Within hybrid DFT (HSE06), the ilmenite-type TiZnO₃(101̄1) surface in R3̄ (8.4-Å-thick slab) is found to have a surface energy of 1.11 J/m2.